Calculated properties

| crystal | space group | system | theory | calculated band gap Eg [eV] |
|---|---|---|---|---|
| Ni4Cu5Al3 | P3m1 | - | rMS-RPBEl | 0.00 |
| B19 WIr | Pmma | +2.4% uniaxial strain along [001] | PBEsol | 0.00 |